{"formula": "ordered Cs₀.₅Na₀.₅Br", "sg": "P4/nmm, #129", "case": "ε_biax = -1.5% in the (001) plane", "xc": "HSE06", "me* [m₀]": 0.37}